Formula, Symmetry, Case, Method, Remark, Result
Rh3BSn, I4/mcm, "(100) surface, 5.7 Å film", r²SCAN+SOC, doubtful, density of states within about 0.2 eV of the Fermi level 0.315 states/eV per atom
Eu2PBr, R-3m, "(10-10) slab, 7.3 Å thick film", DFT-PBEsol, -, density of states within about 0.2 eV of the Fermi level 1.831 states/eV per atom; spin polarisation near the Fermi level 99.84 %; largest spin moment on one atom 6.914 μB
LaAu4AgGa2, R-3m, "(11-20) surface, 4.4 Å film", HSEsol, doubtful, density of states within about 0.2 eV of the Fermi level 0.545 states/eV per atom
Ti4WCo3, P4/mmm, -, TASK, -, density of states within about 0.2 eV of the Fermi level 0.835 states/eV per atom
NiBi4, P4/nbm, "(1 0 0) slab, 9.7 Å thick film", DFT (r2SCAN), -, density of states within about 0.2 eV of the Fermi level 0.503 states/eV per atom
Hf2Ti4In3, C2/m, "(1 0 0) slab, 20.7 Å thick film", DFT-PBEsol, -, density of states within about 0.2 eV of the Fermi level 1.002 states/eV per atom
ZrAu2Al2, P4/nmm, "(1 0 0) slab, 8.1 Å thick film", v2-sregTM, -, density of states within about 0.2 eV of the Fermi level 0.619 states/eV per atom
Ca2MgNi2, Immm, "(100) surface, 8.3 Å film", DFT (r2SCAN), -, density of states within about 0.2 eV of the Fermi level 0.595 states/eV per atom
ScTiPd2, P4/mmm, -, SOGGA, -, density of states within about 0.2 eV of the Fermi level 1.141 states/eV per atom; mean Fermi velocity 3.220 10⁵ m/s
IrSn4, -, "(100)-oriented slab, roughly 13 Å in thickness, outermost Sn sites occupied by Ge", DFT-PBEsol, -, density of states within about 0.2 eV of the Fermi level 0.455 states/eV per atom
LaY4Al5, P4/mmm, "(1 0 1) slab, 10.6 Å thick film", v2-sregTM, -, density of states within about 0.2 eV of the Fermi level 0.723 states/eV per atom
SiTe, R-3m, -, HISS, -, density of states within about 0.2 eV of the Fermi level 0.081 states/eV per atom